Relaxed structures from a DFT study of P in place of Hf at the 180° domain wall on (010) in polar orthorhombic (Pca21) Hf0.5Zr0.5O2

They can include metastable forms and reference structures, such as a clean host or a free molecule. Learned potentials proposed many of the starting structures, and made any amorphous part.

The defect with the wall at one place (Hf27O112PZr28, charge +1), relaxed in r2SCAN+rVV10:
168
Lattice="5.0629 5.2509 0 -5.0629 5.2509 0 0.001 0.0001 35.2089" pbc="T T T"
O -1.263 1.4 0.23
O -3.811 6.538 0.231
O 1.252 6.535 0.237
O -1.265 6.65 0.234
Hf 0.024 2.832 1.176
Zr -2.509 5.101 1.18
Zr 2.555 5.101 1.181
Hf 0.025 8.082 1.176
O -3.159 3.292 2.109
O 1.903 3.293 2.111
O -0.622 4.586 2.14
O -0.62 9.837 2.138
O -0.618 1.956 2.891
O -3.163 5.92 2.914
O 1.901 5.919 2.916
O -0.616 7.208 2.891
Hf 0.027 0.195 3.87
Hf 0.028 5.446 3.871
Zr -2.505 7.724 3.862
Zr 2.558 7.724 3.862
O -1.235 3.885 4.814
O -3.782 4.025 4.812
O 1.281 4.025 4.812
O -1.235 9.136 4.814
O 1.281 1.399 5.24
O -1.236 6.509 5.237
O 3.826 6.509 5.237
O 1.281 6.651 5.241
Hf 0.02 2.814 6.187
Zr -2.51 5.094 6.192
Zr 2.553 5.094 6.192
Hf 0.021 8.066 6.186
O 1.888 3.287 7.136
O 1.888 8.538 7.137
O -0.632 4.572 7.162
O -0.633 9.823 7.162
O -0.643 1.949 7.913
O -3.185 5.904 7.941
O 1.879 5.904 7.941
O -0.642 7.2 7.913
Hf -0.005 0.191 8.882
Hf -0.005 5.441 8.882
Zr -2.538 7.708 8.873
Zr 2.524 7.708 8.874
O 1.216 3.888 9.814
O -1.299 4.005 9.818
O 3.764 4.005 9.819
O 1.215 9.14 9.815
O 1.244 1.381 10.267
O -1.272 6.511 10.267
O 3.79 6.511 10.268
O 1.244 6.633 10.267
Hf -0.054 2.809 11.182
Zr -2.583 5.08 11.182
Zr 2.479 5.08 11.184
Hf -0.054 8.061 11.18
O -1.931 3.276 12.148
O 3.133 3.277 12.149
O 0.591 4.558 12.174
O 0.596 9.804 12.182
O 0.561 1.935 12.92
O -1.955 5.899 12.939
O 3.104 5.899 12.945
O 0.565 7.184 12.918
Hf -0.098 0.168 13.876
Hf -0.098 5.424 13.871
Zr -2.629 7.706 13.865
Zr 2.429 7.706 13.863
O 1.167 3.858 14.859
O -1.354 4.017 14.857
O 3.719 4.016 14.864
O 1.16 9.095 14.879
O 1.151 1.209 15.261
O 1.146 6.469 15.27
O 3.692 6.649 15.265
O -1.363 6.652 15.253
Hf -0.103 2.787 16.199
Zr -2.617 5.073 16.202
Zr 2.434 5.082 16.201
Hf -0.092 8.017 16.217
O 3.186 3.341 17.227
O -1.886 3.325 17.264
O 0.652 4.501 17.256
O 0.685 9.713 17.308
O 0.561 1.903 17.875
O -1.892 5.95 17.88
O 3.095 5.972 17.941
O 0.573 7.172 17.957
Hf 4.852 5.369 18.828
Hf -0.16 5.354 18.877
Zr -2.669 7.678 18.86
Zr 2.363 7.734 18.941
O 3.695 4.018 19.905
O 1.17 3.735 20.015
O -1.378 4.049 19.962
O -3.912 6.23 20.041
O 1.103 6.264 20.238
O -1.418 6.677 20.252
O 1.194 8.899 20.302
O 3.638 6.662 20.359
Hf -0.099 2.707 21.289
Zr 2.472 5.032 21.257
Zr -2.679 5.187 21.355
Hf -0.084 7.758 21.401
O 1.303 1.636 22.324
O -1.624 8.717 22.352
O -1.627 3.459 22.464
O 0.973 4.205 22.526
O -1.354 6.141 22.726
O 1.201 6.846 22.759
O 0.77 9.604 22.865
O 3.942 6.036 23.064
Zr -2.649 7.701 23.754
P 4.979 5.184 23.877
Hf 0.014 5.288 23.928
Zr 2.573 7.714 24.06
O -4.135 6.03 24.742
O 4.095 4.279 24.831
O -1.25 4.161 25.047
O 1.332 3.609 25.084
O 1.114 6.278 25.292
O -1.519 6.779 25.266
O 1.441 8.751 25.312
O -1.443 1.558 25.569
Hf -0.119 2.899 26.436
Zr -2.693 5.123 26.363
Zr 2.538 5.149 26.394
Hf -0.068 7.933 26.373
O 3.267 3.405 27.279
O 0.754 4.55 27.407
O 0.63 9.778 27.354
O -1.786 3.496 27.467
O 0.843 1.802 27.813
O -1.727 6.046 27.949
O 0.764 7.153 28
O 3.247 6.008 28.081
Hf -0.028 0.177 29.043
Zr -2.534 7.751 28.996
Hf -0.022 5.444 29.058
Zr 2.51 7.758 29.09
O 1.216 3.855 29.989
O -1.298 4.093 30.04
O 3.763 4.06 29.982
O 1.209 9.128 30.007
O -3.827 6.521 30.325
O -1.272 1.436 30.415
O 1.226 6.51 30.411
O -1.294 6.698 30.373
Hf -0.032 2.841 31.39
Zr -2.583 5.132 31.398
Zr 2.498 5.106 31.392
Hf -0.046 8.077 31.39
O -1.903 3.315 32.326
O 3.164 3.305 32.317
O 0.634 4.593 32.348
O 0.61 9.852 32.334
O 0.658 1.948 33.068
O -1.87 5.94 33.105
O 3.18 5.935 33.109
O 0.636 7.216 33.089
Hf -0.014 0.209 34.081
Hf -0.008 5.46 34.083
Zr -2.539 7.732 34.078
Zr 2.52 7.734 34.073
O -1.233 3.91 34.993
O -3.783 4.031 34.994
O 1.281 4.026 34.997
O -1.234 9.16 34.992

The defect with the wall at one place (Hf27O112PZr28, charge +1), relaxed in r2SCAN+rVV10:
168
Lattice="5.0629 5.2509 0 -5.0629 5.2509 0 0.001 0.0001 35.2089" pbc="T T T"
O -1.199 1.345 0.232
O -3.743 6.469 0.227
O 1.32 6.469 0.228
O -1.199 6.596 0.232
Hf 0.106 2.766 1.134
Zr -2.425 5.034 1.13
Zr 2.636 5.034 1.131
Hf 0.107 8.016 1.135
O -3.07 3.226 2.113
O 1.991 3.226 2.111
O -0.534 4.506 2.141
O -0.537 9.754 2.145
O -0.49 1.878 2.884
O -3.038 5.846 2.905
O 2.027 5.84 2.909
O -0.486 7.129 2.887
Hf -4.888 5.364 3.828
Hf 0.175 5.357 3.833
Zr -2.356 7.645 3.812
Zr 2.705 7.644 3.815
O -1.084 3.785 4.819
O -3.636 3.949 4.82
O 1.43 3.94 4.826
O -1.082 9.043 4.832
O -1.062 1.153 5.24
O -1.066 6.41 5.231
O -3.609 6.576 5.23
O 1.454 6.569 5.238
Hf 0.187 2.708 6.162
Zr -2.346 5.011 6.154
Zr 2.723 4.996 6.157
Hf 0.191 7.971 6.152
O -3.023 3.208 7.158
O 2.022 3.213 7.187
O -0.498 4.444 7.177
O -0.508 9.677 7.245
O -0.454 1.815 7.909
O -3.002 5.831 7.915
O 2.082 5.819 7.921
O -0.441 7.078 7.884
Hf 0.246 5.313 8.816
Zr -2.258 7.618 8.848
Zr 2.767 7.612 8.823
Hf -4.821 5.329 8.886
O -1 3.731 9.83
O -3.554 3.915 9.833
O 1.48 3.916 9.864
O -1.011 8.986 10.001
O -0.973 6.32 10.209
O 1.521 6.539 10.243
O -0.98 1.13 10.344
O -3.517 6.557 10.25
Zr -2.239 4.927 11.127
Hf 0.293 2.72 11.176
Zr 2.718 5.014 11.221
Hf 0.287 7.876 11.249
O -2.965 3.193 12.195
O 2.016 3.262 12.216
O -0.504 4.327 12.25
O -0.256 9.752 12.355
O -0.663 7.093 12.823
O -3.114 5.822 12.853
O 1.994 5.849 12.89
O -0.238 1.513 13.169
P -4.526 5.377 13.365
Hf 0.039 5.436 13.928
Zr 2.783 7.526 13.955
Zr -2.461 7.78 14.044
O -4.166 4.578 14.631
O -1.342 3.914 14.818
O 1.24 4.162 14.95
O 1.244 6.873 15.104
O -1.372 9.005 15.099
O -1.193 6.451 15.246
O 1.418 1.651 15.432
O -1.288 1.394 15.526
Hf -0.024 2.896 16.308
Zr 2.6 5.151 16.325
Zr -2.59 5.26 16.293
Hf -0.026 8.093 16.325
O -3.262 3.434 17.095
O -0.775 4.632 17.268
O 4.37 4.604 17.335
O 1.748 3.467 17.376
O 1.744 6.106 17.911
O -0.776 7.224 17.931
O -0.682 2.021 18.035
O -3.258 6.018 18.022
Zr 2.523 7.819 18.938
Hf -0.018 0.266 19.022
Hf -0.019 5.491 18.969
Zr -2.573 7.81 19.011
O -1.261 3.94 19.939
O -3.798 4.096 19.907
O 1.246 4.129 19.97
O -1.262 9.181 19.953
O -1.256 6.555 20.334
O 3.77 6.583 20.349
O 1.257 6.736 20.302
O 1.244 1.468 20.378
Hf -0.009 2.884 21.33
Zr -2.525 5.151 21.321
Zr 2.535 5.162 21.33
Hf 0.011 8.115 21.314
O -3.183 3.338 22.252
O 1.873 3.344 22.269
O -0.657 4.63 22.297
O 4.427 4.633 22.28
O -0.65 1.992 23.035
O -0.648 7.245 23.027
O -3.186 5.958 23.064
O 1.859 5.971 23.056
Hf 0.008 0.232 24.017
Hf 0.002 5.486 24.024
Zr -2.529 7.758 24.005
Zr 2.535 7.76 24.008
O 1.233 3.933 24.942
O 3.785 4.045 24.947
O 1.234 9.182 24.94
O -1.279 4.045 24.953
O -1.255 1.304 25.389
O 1.265 1.419 25.394
O -1.252 6.555 25.392
O 1.266 6.67 25.393
Hf -0.02 2.842 26.328
Zr -2.552 5.116 26.328
Zr 2.512 5.115 26.326
Hf -0.02 8.094 26.329
O -1.895 3.302 27.274
O 3.169 3.303 27.273
O 0.635 4.589 27.303
O 0.634 9.841 27.302
O 0.627 1.961 28.055
O -1.886 5.918 28.078
O 3.177 5.918 28.077
O 0.626 7.213 28.055
Hf -0.011 0.194 29.026
Hf -0.011 5.444 29.025
Zr -2.54 7.719 29.012
Zr 2.523 7.719 29.012
O 1.26 3.876 29.981
O -1.254 4.015 29.98
O 3.809 4.015 29.98
O 1.26 9.128 29.98
O -1.262 1.391 30.406
O -3.806 6.496 30.401
O 1.257 6.496 30.401
O -1.263 6.643 30.406
Hf 0.01 2.796 31.345
Zr -2.525 5.08 31.345
Zr 2.538 5.08 31.345
Hf 0.01 8.047 31.345
O -1.852 3.271 32.306
O 0.674 4.545 32.333
O -1.852 8.522 32.306
O 0.674 9.796 32.333
O 0.68 1.924 33.081
O -1.836 5.876 33.11
O 3.226 5.876 33.109
O 0.68 7.175 33.081
Hf 0.049 0.159 34.044
Hf 0.049 5.411 34.043
Zr -2.48 7.675 34.029
Zr 2.583 7.674 34.029
O -1.168 3.852 34.983
O -3.719 3.965 34.993
O 1.344 3.966 34.991
O -1.167 9.103 34.985

The defect with the wall at one place (Hf27O112PZr28, charge +1), relaxed in r2SCAN+rVV10:
168
Lattice="5.0629 5.2509 0 -5.0629 5.2509 0 0.001 0.0001 35.2089" pbc="T T T"
O -1.288 1.389 0.227
O -3.834 6.523 0.228
O 1.229 6.523 0.229
O -1.288 6.64 0.228
Hf 0.002 2.819 1.156
Zr -2.53 5.089 1.16
Zr 2.532 5.089 1.16
Hf 0.002 8.07 1.156
O 1.88 3.281 2.103
O -0.644 4.572 2.131
O 1.88 8.532 2.103
O -0.643 9.823 2.131
O -0.634 1.947 2.884
O -3.18 5.905 2.908
O 1.884 5.905 2.909
O -0.633 7.198 2.884
Zr -2.524 7.71 3.841
Zr 2.54 7.71 3.842
Hf 0.009 0.184 3.85
Hf 0.01 5.434 3.851
O -1.257 3.872 4.807
O -3.804 4.012 4.804
O 1.259 4.012 4.805
O -1.258 9.125 4.806
O 1.265 1.389 5.233
O -1.252 6.495 5.228
O 3.811 6.495 5.23
O 1.266 6.64 5.234
Hf 0.001 2.8 6.168
Zr -2.53 5.084 6.17
Zr 2.533 5.082 6.171
Hf 0 8.053 6.164
O 1.866 3.278 7.131
O 1.863 8.531 7.133
O -0.655 4.556 7.154
O -0.655 9.808 7.155
O -0.662 1.938 7.906
O -3.2 5.89 7.933
O 1.862 5.892 7.934
O -0.658 7.189 7.899
Hf -0.02 0.178 8.863
Hf -0.021 5.43 8.857
Zr -2.553 7.697 8.856
Zr 2.504 7.696 8.853
O 1.201 3.882 9.808
O -1.319 3.992 9.811
O 3.754 3.992 9.817
O 1.194 9.125 9.824
O -1.282 6.502 10.247
O 1.23 1.367 10.258
O 3.775 6.5 10.26
O 1.228 6.619 10.264
Hf -0.078 2.795 11.161
Zr -2.588 5.062 11.16
Zr 2.459 5.07 11.162
Hf -0.067 8.03 11.178
O -1.92 3.297 12.195
O 3.155 3.308 12.158
O 0.622 4.531 12.188
O 0.651 9.746 12.235
O 0.522 1.933 12.873
O -1.923 5.925 12.871
O 3.065 5.948 12.929
O 0.542 7.2 12.947
Hf -0.159 5.361 13.842
Hf 4.853 5.377 13.794
Zr -2.667 7.67 13.826
Zr 2.366 7.726 13.907
O -1.373 4.039 14.914
O 3.7 4.007 14.858
O 1.175 3.743 14.969
O -3.909 6.235 15.008
O 1.107 6.27 15.206
O -1.414 6.67 15.222
O 3.643 6.655 15.327
O 1.197 8.906 15.259
Hf -0.094 2.711 16.246
Zr 2.477 5.027 16.214
Zr -2.675 5.187 16.32
Hf -0.078 7.762 16.36
O 1.303 1.637 17.288
O -1.625 8.715 17.309
O -1.627 3.457 17.419
O 0.971 4.209 17.48
O -1.358 6.137 17.695
O 1.195 6.851 17.726
O 0.769 9.604 17.824
O 3.94 6.033 18.029
Zr -2.646 7.699 18.717
P 4.979 5.182 18.839
Hf 0.016 5.288 18.891
Zr 2.575 7.714 19.022
O -4.135 6.027 19.704
O 4.095 4.276 19.792
O 1.332 3.608 20.042
O -1.25 4.16 20.008
O -1.519 6.777 20.23
O 1.116 6.275 20.255
O 1.442 8.749 20.274
O -1.442 1.557 20.53
Zr -2.693 5.122 21.325
Hf -0.066 7.93 21.337
Hf -0.118 2.897 21.397
Zr 2.54 5.148 21.357
O 3.271 3.405 22.244
O 0.634 9.771 22.32
O -1.782 3.496 22.432
O 0.759 4.544 22.372
O 0.847 1.795 22.768
O -1.724 6.045 22.908
O 3.249 6.008 23.04
O 0.767 7.147 22.96
Hf -0.031 0.172 24.005
Hf -0.026 5.439 24.019
Zr -2.538 7.75 23.956
Zr 2.507 7.757 24.052
O 1.211 3.847 24.958
O -1.304 4.096 25.011
O 3.758 4.064 24.951
O 1.204 9.119 24.976
O -3.83 6.511 25.282
O -1.297 6.703 25.33
O -1.275 1.441 25.373
O 1.223 6.499 25.369
Hf -0.033 2.834 26.357
Zr -2.586 5.135 26.365
Zr 2.497 5.108 26.358
Hf -0.046 8.069 26.357
O -1.876 3.33 27.315
O 3.188 3.32 27.304
O 0.66 4.57 27.337
O 0.636 9.829 27.323
O 0.677 1.922 28.009
O -1.849 5.959 28.046
O 0.653 7.191 28.033
O 3.199 5.954 28.05
Hf -0.036 0.196 29.046
Hf -0.029 5.446 29.048
Zr -2.562 7.738 29.042
Zr 2.497 7.74 29.037
O 1.214 3.879 29.989
O -1.301 4.048 29.988
O 3.761 4.045 29.986
O 1.213 9.135 29.986
O -1.293 1.413 30.397
O -3.841 6.514 30.394
O 1.222 6.512 30.402
O -1.295 6.663 30.401
Hf -0.046 2.824 31.37
Zr -2.577 5.103 31.374
Zr 2.486 5.102 31.375
Hf -0.044 8.074 31.369
O -1.918 3.293 32.307
O 3.147 3.293 32.307
O 0.605 4.583 32.334
O 0.604 9.835 32.332
O 0.615 1.952 33.08
O -1.907 5.918 33.109
O 3.157 5.919 33.108
O 0.614 7.204 33.082
Hf -0.033 0.198 34.063
Hf -0.033 5.449 34.063
Zr -2.563 7.719 34.056
Zr 2.499 7.72 34.056
O -1.258 3.898 34.984
O -3.806 4.015 34.988
O 1.256 4.015 34.989
O -1.258 9.149 34.984

The defect with the wall at one place (Hf27O112PZr28, charge +1), relaxed in r2SCAN+rVV10:
168
Lattice="5.0629 5.2509 0 -5.0629 5.2509 0 0.001 0.0001 35.2089" pbc="T T T"
O -1.277 1.379 0.229
O -3.824 6.512 0.232
O 1.239 6.512 0.232
O -1.277 6.63 0.23
Hf 0.015 2.81 1.156
Zr -2.518 5.08 1.161
Zr 2.545 5.08 1.161
Hf 0.015 8.061 1.156
O 1.893 3.276 2.11
O -0.63 4.563 2.138
O 1.893 8.527 2.109
O -0.63 9.814 2.138
O -0.615 1.94 2.886
O -3.159 5.902 2.911
O 1.904 5.902 2.911
O -0.615 7.191 2.886
Zr -2.495 7.709 3.843
Zr 2.568 7.709 3.844
Hf 0.037 0.178 3.851
Hf 0.037 5.429 3.851
O -1.227 3.866 4.821
O -3.774 4.016 4.817
O 1.289 4.016 4.817
O -1.228 9.118 4.819
O 1.297 1.394 5.235
O -1.22 6.487 5.232
O 3.843 6.488 5.231
O 1.297 6.645 5.235
Hf 0.031 2.799 6.173
Zr -2.5 5.087 6.179
Zr 2.564 5.087 6.178
Hf 0.03 8.05 6.173
O 1.872 3.296 7.16
O -0.649 4.539 7.191
O 1.871 8.548 7.162
O -0.647 9.793 7.187
O -0.637 1.919 7.894
O -3.177 5.912 7.922
O 1.885 5.913 7.923
O -0.636 7.173 7.894
Hf 0.041 0.174 8.869
Hf 0.041 5.425 8.868
Zr -2.492 7.713 8.859
Zr 2.573 7.71 8.857
O -1.225 9.115 9.847
O -1.224 3.854 9.854
O -3.768 4.017 9.862
O 1.289 4.02 9.851
O 1.308 1.399 10.258
O -1.207 6.488 10.261
O 3.856 6.487 10.264
O 1.311 6.656 10.267
Hf 0.038 2.796 11.198
Zr -2.486 5.09 11.193
Zr 2.57 5.093 11.198
Hf 0.038 8.058 11.192
O 1.888 3.29 12.178
O -0.613 4.551 12.195
O 1.859 8.562 12.239
O -0.63 9.806 12.198
O -3.159 5.893 12.937
O -0.62 7.187 12.937
O -0.64 1.943 12.962
O 1.912 5.913 12.961
Hf 0.036 0.187 13.89
Hf 0.042 5.444 13.879
Zr -2.487 7.715 13.866
Zr 2.554 7.72 13.916
O 1.283 3.921 14.877
O 3.815 4.007 14.861
O -1.286 4.058 14.857
O 1.232 9.159 15.074
O 1.298 1.375 15.182
O -1.208 6.536 15.312
O 3.841 6.514 15.335
O 1.299 6.61 15.276
Hf 0.003 2.817 16.189
Zr 2.566 5.062 16.207
Zr -2.517 5.158 16.247
Hf 0.011 7.978 16.294
O -1.752 8.608 17.218
O -1.767 3.347 17.273
O 0.836 4.495 17.303
O 0.946 1.879 17.604
O 0.633 9.72 17.69
O -1.68 5.973 17.872
O 0.87 7.066 17.892
O 3.699 5.921 18.093
P 4.883 5.169 18.829
Zr -2.656 7.661 18.775
Hf -0.041 5.335 18.91
Zr 2.543 7.695 19.011
O -4.231 5.949 19.751
O -1.01 9.424 19.757
O 1.281 3.635 20
O -1.287 4.09 19.955
O 1.406 8.733 20.249
O 1.09 6.262 20.293
O -1.539 6.71 20.298
O 3.579 6.769 20.537
Zr -2.724 5.07 21.32
Hf -0.08 7.907 21.339
Hf -0.147 2.863 21.371
Zr 2.505 5.116 21.358
O 3.23 3.363 22.231
O 0.601 9.733 22.322
O -1.815 3.45 22.408
O 0.712 4.513 22.361
O 0.803 1.772 22.766
O -1.784 5.987 22.941
O 3.209 5.965 23.05
O 0.725 7.121 22.975
Hf -0.054 0.146 24.004
Hf -0.052 5.408 24.019
Zr -2.562 7.712 23.953
Zr 2.484 7.725 24.05
O 3.741 4.029 24.948
O 1.193 3.821 24.954
O -1.323 4.058 25.006
O 1.188 9.095 24.975
O -3.852 6.485 25.284
O -1.316 6.671 25.339
O -1.294 1.411 25.373
O 1.205 6.473 25.371
Hf -0.048 2.807 26.354
Zr -2.6 5.108 26.363
Zr 2.482 5.08 26.355
Hf -0.061 8.042 26.354
O -1.889 3.306 27.314
O 3.175 3.296 27.304
O 0.645 4.545 27.335
O 0.622 9.804 27.322
O 0.666 1.901 28.01
O -1.863 5.933 28.048
O 3.187 5.929 28.05
O 0.641 7.17 28.034
Hf -0.043 0.174 29.044
Hf -0.037 5.425 29.046
Zr -2.569 7.716 29.042
Zr 2.49 7.717 29.036
O 1.211 3.86 29.99
O -1.305 4.027 29.99
O 3.757 4.024 29.987
O 1.21 9.116 29.987
O -1.298 1.395 30.398
O -3.846 6.493 30.395
O 1.217 6.492 30.403
O -1.3 6.644 30.402
Hf -0.047 2.805 31.368
Zr -2.578 5.086 31.375
Zr 2.485 5.085 31.376
Hf -0.045 8.056 31.368
O -1.914 3.278 32.31
O 3.151 3.278 32.31
O 0.607 4.565 32.336
O 0.606 9.817 32.334
O 0.621 1.938 33.081
O -1.902 5.902 33.111
O 3.162 5.903 33.109
O 0.62 7.19 33.083
Hf -0.025 0.185 34.063
Hf -0.025 5.436 34.063
Zr -2.555 7.706 34.057
Zr 2.508 7.706 34.057
O -1.249 3.887 34.989
O -3.796 4.004 34.991
O 1.267 4.004 34.991
O -1.249 9.138 34.988

The defect with the wall at one place (Hf27O112PZr28, charge +1), relaxed in r2SCAN+rVV10:
168
Lattice="5.0629 5.2509 0 -5.0629 5.2509 0 0.001 0.0001 35.2089" pbc="T T T"
O -1.236 1.368 0.232
O -3.785 6.497 0.236
O 1.278 6.497 0.236
O -1.236 6.619 0.232
Hf 0.064 2.802 1.147
Hf 0.063 8.053 1.147
Zr -2.47 5.07 1.154
Zr 2.593 5.07 1.154
O -3.119 3.272 2.115
O 1.945 3.272 2.115
O -0.574 4.556 2.143
O -0.575 9.807 2.143
O -0.548 1.936 2.888
O -3.088 5.902 2.914
O 1.974 5.902 2.913
O -0.548 7.187 2.888
Hf 0.114 0.178 3.843
Hf 0.114 5.429 3.843
Zr -2.416 7.712 3.837
Zr 2.647 7.711 3.837
O -1.145 3.87 4.825
O -3.69 4.023 4.824
O 1.373 4.023 4.822
O -1.144 9.121 4.827
O -1.13 1.242 5.237
O -1.13 6.494 5.237
O -3.678 6.653 5.238
O 1.385 6.653 5.238
Hf 0.124 2.81 6.166
Zr -2.407 5.097 6.175
Zr 2.654 5.097 6.175
Hf 0.125 8.06 6.168
O -3.096 3.313 7.174
O 1.966 3.311 7.169
O -0.547 4.554 7.195
O -0.554 9.8 7.201
O -0.526 1.937 7.898
O -3.062 5.937 7.924
O 2 5.932 7.927
O -0.522 7.188 7.901
Hf 0.163 0.195 8.86
Zr -2.365 2.483 8.858
Hf 0.164 5.439 8.864
Zr -2.363 7.735 8.853
O -1.095 3.878 9.859
O 1.425 4.045 9.865
O -3.645 4.055 9.865
O -1.093 9.136 9.878
O -1.068 1.246 10.273
O -1.069 6.512 10.267
O -3.618 6.682 10.261
O 1.444 6.677 10.269
Hf 0.18 2.82 11.197
Zr -2.355 5.129 11.199
Zr 2.707 5.106 11.202
Hf 0.182 8.081 11.187
O -3.044 3.34 12.196
O 2.009 3.33 12.228
O -0.494 4.578 12.201
O -0.539 9.788 12.302
O -0.486 1.941 12.931
O 2.046 5.96 12.949
O -0.458 7.224 12.937
O -3.005 5.968 12.956
Zr -2.328 2.484 13.854
Hf -4.839 5.471 13.918
Hf 0.209 5.462 13.854
Zr -2.262 7.78 13.91
O -1.03 3.887 14.814
O -3.584 4.044 14.868
O 1.484 4.102 14.875
O -1.006 9.161 15.131
O -1.009 6.487 15.275
O -3.558 6.711 15.254
O 1.478 6.691 15.295
O -1.016 1.277 15.351
Zr -2.277 5.057 16.143
Hf 0.257 2.895 16.154
Zr 2.684 5.199 16.287
Hf 0.288 8.024 16.33
O -2.977 3.322 17.221
O 2.088 3.375 17.168
O -0.505 4.531 17.198
O -0.266 10.015 17.704
O -3.15 6.002 17.82
O -0.333 1.931 17.982
O 1.887 5.917 17.983
O -0.552 7.211 17.974
P 0.467 0.662 18.419
Hf -0.067 5.383 19.018
Zr -2.364 7.923 18.975
Zr 2.445 7.627 19.098
O 0.88 0.96 19.903
O 1.15 3.735 19.892
O -1.36 4.021 19.876
O 3.718 3.974 20.027
O 1.249 8.862 20.082
O -1.494 6.516 20.286
O 1.073 6.422 20.359
O 3.566 6.657 20.479
Hf -0.161 2.759 21.301
Zr -2.717 4.996 21.313
Zr 2.468 5.05 21.337
Hf -0.122 7.977 21.34
O -1.884 3.326 22.313
O 3.148 3.274 22.321
O 0.6 4.476 22.284
O 0.586 9.707 22.322
O 0.704 1.771 22.817
O -1.882 5.885 22.98
O 3.157 5.894 23.049
O 0.633 7.107 23.009
Hf -0.089 0.113 24.014
Hf -0.08 5.364 23.986
Zr -2.599 7.648 23.996
Zr 2.445 7.669 24.024
O 1.17 3.791 24.944
O -1.345 3.99 24.972
O 3.725 3.983 24.972
O 1.172 9.059 24.973
O -3.89 6.434 25.319
O 1.185 6.43 25.368
O -1.333 6.605 25.359
O 3.737 6.617 25.367
Hf -0.068 2.763 26.341
Hf -0.072 7.999 26.344
Zr 2.461 5.045 26.35
Zr -2.605 5.052 26.352
O -1.898 3.263 27.306
O 0.624 4.504 27.328
O -1.902 8.504 27.304
O 0.618 9.755 27.328
O 0.647 1.874 28.018
O 0.636 7.133 28.035
O -1.88 5.885 28.056
O 3.179 5.886 28.053
Hf -0.039 0.141 29.034
Hf -0.038 5.392 29.037
Zr -2.57 7.677 29.033
Zr 2.491 7.679 29.032
O 1.222 3.832 29.99
O -1.295 3.99 29.99
O 3.768 3.99 29.988
O 1.223 9.085 29.991
O -1.293 1.365 30.401
O -3.842 6.46 30.399
O 1.222 6.459 30.403
O -1.292 6.614 30.404
Hf -0.031 2.776 31.36
Zr -2.562 5.06 31.37
Zr 2.501 5.06 31.369
Hf -0.03 8.027 31.36
O -1.888 3.258 32.314
O 0.63 4.537 32.337
O -1.887 8.509 32.314
O 0.629 9.788 32.337
O 0.651 1.919 33.083
O -1.874 5.879 33.114
O 3.189 5.88 33.112
O 0.65 7.171 33.084
Hf 0.01 0.169 34.056
Hf 0.01 5.42 34.055
Zr -2.519 7.687 34.053
Zr 2.543 7.687 34.053
O -1.21 3.873 34.993
O -3.755 3.99 34.992
O 1.308 3.99 34.992
O -1.21 9.124 34.993
